First-principles data

## WRu3 (Pmmn)
DFT-r2SCAN results
rms displacement along one axis at 0 K (W): 0.028 Å
rms displacement along one axis at 0 K (Ru): 0.031 Å

## iron distannide (I4/mcm)
DFT-r2SCAN results
rms displacement along one axis at 0 K (Fe): 0.043 Å
rms displacement along one axis at 0 K (Sn): 0.037 Å

## barium chlorovanadate (P6$_3$/m)
DFT-r2SCAN results
rms displacement along one axis at 0 K (Ba): 0.039 Å
rms displacement along one axis at 0 K (V): 0.040 Å
rms displacement along one axis at 0 K (O): 0.066 Å
rms displacement along one axis at 0 K (Cl): 0.061 Å

## LaRuGe$_3$ (I4mm)
DFT-r2SCAN results
rms displacement along one axis at 0 K (La): 0.036 Å
rms displacement along one axis at 0 K (Ru): 0.033 Å
rms displacement along one axis at 0 K (Ge): 0.043 Å

## tetratitanium heptoxide (P1)
r²SCAN+U results
rms displacement along one axis at 0 K (Ti): 0.040 Å
rms displacement along one axis at 0 K (O): 0.054 Å

## SrInAlTe$_4$ (P4/nbm)
r²SCAN+rVV10 results
rms displacement along one axis at 0 K (Sr): 0.050 Å
rms displacement along one axis at 0 K (In): 0.043 Å
rms displacement along one axis at 0 K (Al): 0.055 Å
rms displacement along one axis at 0 K (Te): 0.042 Å

## ZrTi$_2$O$_6$ (Cm)
DFT-r2SCAN results
rms displacement along one axis at 0 K (Zr): 0.038 Å
rms displacement along one axis at 0 K (Ti): 0.038 Å
rms displacement along one axis at 0 K (O): 0.057 Å

## Al$_2$Se$_2$S (I4$_1$md)
r²SCAN+rVV10 results
rms displacement along one axis at 0 K (Al): 0.054 Å
rms displacement along one axis at 0 K (Se): 0.045 Å
rms displacement along one axis at 0 K (S): 0.067 Å

## monoclinic CaSi$_2$O$_5$
DFT-r2SCAN results
rms displacement along one axis at 0 K (Ca): 0.046 Å
rms displacement along one axis at 0 K (Si): 0.039 Å
rms displacement along one axis at 0 K (O): 0.051 Å

## CrGeWO$_6$ (P4$_2$nm)
r²SCAN+U results
rms displacement along one axis at 0 K (Cr): 0.034 Å
rms displacement along one axis at 0 K (Ge): 0.032 Å
rms displacement along one axis at 0 K (W): 0.025 Å
rms displacement along one axis at 0 K (O): 0.050 Å

## RhSbSe$_4$ (C2/m)
r²SCAN+rVV10 results
rms displacement along one axis at 0 K (Rh): 0.033 Å
rms displacement along one axis at 0 K (Sb): 0.036 Å
rms displacement along one axis at 0 K (Se): 0.040 Å

## Na$_5$AgGe$_2$S$_7$ (C2/c)
DFT-r2SCAN results
rms displacement along one axis at 0 K (Na): 0.079 Å
rms displacement along one axis at 0 K (Ag): 0.061 Å
rms displacement along one axis at 0 K (Ge): 0.043 Å
rms displacement along one axis at 0 K (S): 0.059 Å

## MgPtF$_6$ (R-3)
DFT-r2SCAN results
rms displacement along one axis at 0 K (Mg): 0.051 Å
rms displacement along one axis at 0 K (Pt): 0.029 Å
rms displacement along one axis at 0 K (F): 0.062 Å

## ZnMnF$_6$ (R-3)
r²SCAN+U results
rms displacement along one axis at 0 K (Zn): 0.043 Å
rms displacement along one axis at 0 K (Mn): 0.037 Å
rms displacement along one axis at 0 K (F): 0.062 Å

## Cu$_2$B$_2$SeS$_3$ (C2)
DFT-r2SCAN results
rms displacement along one axis at 0 K (Cu): 0.048 Å
rms displacement along one axis at 0 K (B): 0.058 Å
rms displacement along one axis at 0 K (Se): 0.037 Å
rms displacement along one axis at 0 K (S): 0.044 Å

## RbCa(CO3)F (P-62m)
DFT-r2SCAN results
rms displacement along one axis at 0 K (Rb): 0.052 Å
rms displacement along one axis at 0 K (Ca): 0.047 Å
rms displacement along one axis at 0 K (C): 0.056 Å
rms displacement along one axis at 0 K (O): 0.073 Å
rms displacement along one axis at 0 K (F): 0.082 Å

## beta-molybdenum monoboride (Cmcm)
DFT-r2SCAN results
rms displacement along one axis at 0 K (Mo): 0.030 Å
rms displacement along one axis at 0 K (B): 0.054 Å

## bismuth(III) telluride (R3m)
r²SCAN+rVV10 results
rms displacement along one axis at 0 K (Bi): 0.039 Å
rms displacement along one axis at 0 K (Te): 0.041 Å

## calcium zirconium oxide (Cmcm)
DFT-r2SCAN results
rms displacement along one axis at 0 K (Ca): 0.049 Å
rms displacement along one axis at 0 K (Zr): 0.033 Å
rms displacement along one axis at 0 K (O): 0.055 Å

## BaSrO$_2$ (R-3m)
DFT-r2SCAN results
rms displacement along one axis at 0 K (Ba): 0.038 Å
rms displacement along one axis at 0 K (Sr): 0.040 Å
rms displacement along one axis at 0 K (O): 0.066 Å

## CsLiSeO4 (P31c)
DFT-r2SCAN results
rms displacement along one axis at 0 K (Cs): 0.048 Å
rms displacement along one axis at 0 K (Li): 0.085 Å
rms displacement along one axis at 0 K (Se): 0.041 Å
rms displacement along one axis at 0 K (O): 0.074 Å

## CsF$_2$ (I4/mmm)
DFT-r2SCAN results
rms displacement along one axis at 0 K (Cs): 0.049 Å
rms displacement along one axis at 0 K (F): 0.085 Å

## Ba6Fe8S15 (I4/m)
DFT-r2SCAN results
rms displacement along one axis at 0 K (Ba): 0.043 Å
rms displacement along one axis at 0 K (Fe): 0.047 Å
rms displacement along one axis at 0 K (S): 0.056 Å

## La$_2$O(CN$_2$)$_2$ (C2/c)
DFT-r2SCAN results
rms displacement along one axis at 0 K (La): 0.034 Å
rms displacement along one axis at 0 K (C): 0.058 Å
rms displacement along one axis at 0 K (O): 0.059 Å
rms displacement along one axis at 0 K (N): 0.065 Å